First-principles data

compound & space group & method & remark & result \\
\hline
TiRuFeAl & F-43m & PBEsol & without LO-TO splitting & highest phonon wavenumber at q = 0 (without LO–TO splitting) 344 cm^-1 \\
Ta$_2$MoSi$_2$ & P4/mbm & HSE06 & - & near-Fermi-level density of states (DOS, window half-width ≈ 0.2 eV) 0.412 states/eV per atom; polycrystalline shear modulus in the Voigt-Reuss-Hill approximation 136.6 GPa; VRH-averaged elastic modulus E 343.7 GPa; second-order elastic constant C$_{11}$ 428.3 GPa; second-order elastic constant C$_{12}$ 146.0 GPa; second-order elastic constant C$_{13}$ 169.2 GPa \\